Calculated properties

r²SCAN gives TiP2O7 in No. 205 a field gradient Vzz (Ti) of 0.006 ×10²¹ V/m², a field gradient's asymmetry (Ti) of 0.00, a quadrupole coupling size (Ti) of 0.037 MHz, a highest NQR line (Ti) of 0.008 MHz, a field gradient Vzz (P) of 5.30 ×10²¹ V/m² and a field gradient's asymmetry (P) of 0.00.

r²SCAN predicts that YMgPt4Al2 in No. 166 has a shear modulus of 51.6 GPa, a Young's modulus of 138 GPa, a Poisson ratio of 0.33, a density of 11.6 g/cm³, a hydrostatic bulk modulus of 133 GPa and a universal anisotropy index of 0.48.

r²SCAN+rVV10 predicts that C9H4BrNS3 in No. 15 has a formation energy of 0.20 eV per atom.

r²SCAN gives Sr9CaSi6 in I4/m a plasma frequency of 0.87 eV, a rms Fermi velocity of 2.04 ×10⁵ m/s, a resistivity times mean free path of 151 ×10⁻¹⁶ Ω m², a lowest plasma frequency of 0.49 eV, a highest plasma frequency of 1.00 eV and a resistivity times mean free path along best axis of 109 ×10⁻¹⁶ Ω m².

r²SCAN+U predicts that K2ScU3O11 in No. 15 has a formation energy of -3.25 eV per atom.

HSE06 gives Tl5V3Cl12 in No. 189 a calculated gap of one spin of 3.50 eV.

r²SCAN predicts that BiTiS2 in No. 13 has a shear modulus of 22.8 GPa, a Young's modulus of 61.9 GPa, a Poisson ratio of 0.36, a density of 6.05 g/cm³, a hydrostatic bulk modulus of 71.7 GPa and a universal anisotropy index of 7.1.

r²SCAN predicts that CaPd7Au4 in P-1 has a plasma frequency of 4.05 eV, a rms Fermi velocity of 5.65 ×10⁵ m/s, a resistivity times mean free path of 18.9 ×10⁻¹⁶ Ω m², a lowest plasma frequency of 3.46 eV, a highest plasma frequency of 4.63 eV and a resistivity times mean free path along best axis of 15.2 ×10⁻¹⁶ Ω m².

r²SCAN+rVV10 gives Cs3Ca2NpSe6 in No. 12 a magnetic moment of 0.00 μB per atom.

r²SCAN+U predicts that Ba2AcUO6 in P21/c has a nearest neighbours (U–O) of 2.16 Å, a nearest neighbours (Ac–O) of 2.48 Å and a nearest neighbours (Ba–O) of 2.67 Å.

r²SCAN gives Y3In5O12 in Ia-3d a distance to the next valence band of 0.00 eV.

r²SCAN predicts that Mg3ZrAg4 in No. 123 has a states at the Fermi level per eV per atom of its element (Zr 4d) of 1.15 and a states at the Fermi level per eV per atom of its element (Ag 4d) of 0.042.